## Mg4 O5 Zn1 (C2/m)
DFT-PBEsol results
a-axis lattice constant: 9.900 angstrom
b-axis lattice constant: 2.988 angstrom
c: 7.311 angstrom

## graphite (carbon) (P6₃/mmc), ε_biaxial = +3%, strain plane (0001)
rVV10 results
a-axis lattice constant: 2.544 angstrom
c: 6.775 angstrom
measured: unstrained C (graphite, P63/mmc): a = 2.456, c = 6.706 Å

## HfTiO₄ (hafnium titanate) (Pc)
DFT-PBE results
a-axis lattice constant: 4.983 angstrom
b-axis lattice constant: 4.995 angstrom
c: 5.383 angstrom
mass density: 7.245 g/cc
average nearest-neighbor distance ⟨dNN⟩: 1.923 angstrom
angle between the a and c axes of the conventional cell: 96.56 degrees
measured: HfTiO4 (Pbcn): density = 7.21 g/cm³

## NiSi₂ (nickel disilicide) (P3̄m1)
DFT-PBEsol results
a-axis lattice constant: 2.852 angstrom
c: 5.283 angstrom
mass density: 5.124 g/cc
average nearest-neighbor distance ⟨dNN⟩: 2.343 angstrom
shortest interatomic distance d_min: 2.343 angstrom
measured: NiSi2 (Fm-3m): density = 4.83 g/cm³